Computed values

- pristine Si-terminated (001) surface of C11b WSi2, cut with its top layer 1.29 Å above the next (W) layer, primitive surface cell: r2SCAN + Boltzmann transport (remark: this method missed its lab check on pure metals) non-specularity 1 − p of electron scattering (0 if specular) 0.000, resistivity size-effect coefficient per surface, Δρ × t, thick-film limit 0.02 μΩ cm nm, diffuse scattering fraction 1 - p before relaxation (0 for specular scattering) 0.000, resistivity increase due to surface scattering times film thickness, per surface, for thick films with specularity set to zero 55.82 μΩ cm nm
- dissociative electron ionisation of an isolated Mg(SiH3)2 molecule into Mg(SiH3)⁺, neutral SiH3 and 2 outgoing electrons: ωB97M-V//ωB97X-D3(BJ) (remark: not checked against measurements) thermochemical threshold at 0 K 8.93 eV
- gas-phase dissociative ionization e⁻ + Zr(NMe2)2(OH)2 → Zr(NMe2)(OH)2 + NMe2⁺ + 2 e⁻: ωB97M-V//ωB97X-D3(BJ) (remark: not checked against measurements; a ground state's spin is unsure; the ion is taken intact, though it has a lower isomer) thermochemical threshold at 0 K 12.48 eV
- the gas-phase dissociative ionization e⁻ + GaI3 → GaI2⁺ + I + 2 e⁻: ωB97M-V//ωB97X-D3(BJ) (remark: not checked against measurements) thermochemical threshold at 0 K 10.10 eV
- bare Mo(110), ordered monolayer of the phosphonic acid C12H11O3P (R-PO(OH)2 → RPO3H* + ½ H2, R = biphenyl-4-yl), 4.77 molecules per nm², 2 per cell: r2SCAN+rVV10 on rev-vdW-DF2 geometries (remark: this kind of calculation missed its lab check; such changes were mostly too negative) work function difference (coated minus uncoated) -2.54 eV
- monoclinic hafnia (P21/c), point defect Te_O, on the O site with 3 Hf neighbours at a mean 2.08 Å, net spin 0 μB at charge +2 and 1 μB at charge +1: HSE06 (remark: it has rearranged away from the named sites; one charge is never the lowest (negative U)) ΔQ (+2/+1) 5.68 amu^½ Å, maximum atomic displacement between charge states +2 and +1 0.36 Å
- dissociative electron ionisation of an isolated TiS molecule (products: Ti, S⁺, 2 e⁻): ωB97M-V//ωB97X-D3(BJ) (remark: not checked against measurements; a ground state's spin is unsure) thermochemical threshold at 0 K 14.76 eV
- a-InGaZnO4 obtained at a quenching rate of 3 K ps⁻¹, Ga atom (bonded to 4 O at 1.84 to 1.90 Å), defect-free, quenched sample 5: LAK on r2SCAN geometries (remark: such values missed their lab check; a learned potential made the glass) ⁷¹Ga NMR quadrupolar coupling parameter C_Q 17.8 MHz